First-principles data

When Bi$_2$ThO$_4$Te (space group P4/mmm) is calculated with r2SCAN+rVV10, the magnetization M is 0.0 μ_B/atom.
When Cu2Si7O15 (space group P21) is calculated with HSEsol, the magnetization M is 0.0 μ_B/atom.
We ran r2SCAN meta-GGA on Re$_3$N (space group P6$_3$/mmc) and found that its magnetization M is 0.0 μ_B/atom.
We ran r2SCAN meta-GGA on V$_2$Tc (space group Cmmm) and found that its magnetization M is 0.0 μ_B/atom.
We ran r2SCAN+rVV10 on RbGaS2 (space group C2/c) and found that its magnetization M is 0.0 μ_B/atom.
We ran r2SCAN+U on Ca$_4$Ni$_{11}$FeO$_{16}$ (space group P$\bar{1}$) and found that its magnetization M is 0.2 μ_B/atom.
We ran r2SCAN+rVV10 on O3-NaScO2 (space group R-3m) and found that its magnetization M is 0.0 μ_B/atom.
When GeTeS (space group P2$_1$/c) is calculated with r2SCAN+rVV10, the magnetization M is 0.0 μ_B/atom.
When Pd$_8$CuAg$_5$Hg$_2$ (space group I4/mmm) is calculated with r2SCAN meta-GGA, the magnetization M is 0.0 μ_B/atom.
We ran r2SCAN+rVV10 on Nb(S$_2$)(P$_2$S$_6$) (space group Cmce) and found that its magnetization M is 0.0 μ_B/atom.
When HgZn$_3$P$_8$ (space group Pc) is calculated with r2SCAN meta-GGA, the magnetization M is 0.0 μ_B/atom.
We ran r2SCAN meta-GGA on CaY6TcSi8O28 (space group P1) (remark: the magnetic order is undecided) and found that its magnetization M is 0.1 μ_B/atom.
We ran r2SCAN meta-GGA on Ti3AlC2 (space group P63/mmc) and found that its magnetization M is 0.0 μ_B/atom.
When Ba$_5$Ru$_2$O$_9$(O$_2$) (space group C2/c) is calculated with r2SCAN+rVV10, the magnetization M is 0.0 μ_B/atom.
When BaAg4PbGe2S8 (space group C2) is calculated with r2SCAN meta-GGA, the magnetization M is 0.0 μ_B/atom.
We ran r2SCAN meta-GGA on Mn$_3$Fe$_2$GeSi$_2$ (space group Cmcm) and found that its magnetization M is 1.7 μ_B/atom.
We ran r2SCAN meta-GGA on Rb8AuMo8Sb7O48 (space group C2) and found that its magnetization M is 0.0 μ_B/atom.
When La$_3$PbC (space group Pm$\bar{3}$m) is calculated with r2SCAN+rVV10, the magnetization M is 0.0 μ_B/atom.
We ran r2SCAN meta-GGA on SrPt$_3$Al$_2$ (space group P6/mmm) and found that its magnetization M is 0.0 μ_B/atom.
We ran OFR2 on epsilon1-Cu$_3$Ge (space group Pmmn) and found that its magnetization M is 0.0 μ_B/atom.
When Y$_3$BiS$_6$ (space group C2/m) is calculated with r2SCAN+rVV10, the magnetization M is 0.0 μ_B/atom.
When Ba7Ru4O15Cl2 (space group R-3m) is calculated with r2SCAN meta-GGA (remark: the magnetic order is undecided), the magnetization M is 0.1 μ_B/atom.
We ran r2SCAN meta-GGA on Ni$_2$RhAu$_2$Zn$_3$Ga (space group I4mm) and found that its magnetization M is 0.0 μ_B/atom.
We ran r2SCAN+rVV10 on MoZn$_{15}$ (space group P$\bar{6}$m2) and found that its magnetization M is 0.0 μ_B/atom.
We ran r2SCAN meta-GGA on Zr$_4$TiC$_5$ (space group C2/m) and found that its magnetization M is 0.0 μ_B/atom.
When Ba$_{32}$Y$_{15}$CuO$_{48}$F$_{16}$ (space group Cm) is calculated with r2SCAN meta-GGA, the magnetization M is 0.0 μ_B/atom.
We ran r2SCAN meta-GGA on Co25Al4 (space group I-43m) and found that its magnetization M is 1.5 μ_B/atom.
We ran r2SCAN meta-GGA on YbAl$_{26}$B$_{54}$ (space group P6/mmm) and found that its magnetization M is 0.0 μ_B/atom.
When Mn2ScTaO6 (space group P1) is calculated with r2SCAN+U, the magnetization M is 0.0 μ_B/atom.
When Co$_3$NiAs$_8$ (space group Cm) is calculated with r2SCAN meta-GGA, the magnetization M is 0.0 μ_B/atom.
We ran HSEsol on Ca$_4$TiN$_4$ (space group P$\bar{1}$) and found that its magnetization M is 0.0 μ_B/atom.
When Sc$_7$O$_3$N$_4$ (space group R$\bar{3}$m) is calculated with r2SCAN meta-GGA, the magnetization M is 0.0 μ_B/atom.